Computed values

* MgBeSe2 (space group I-42d, No. 122): r2SCAN max. thickness-shear k² 0.4 %, maximum e31,f 0.17 C/m2, energy-harvesting figure of merit FOM_max 0.4 GPa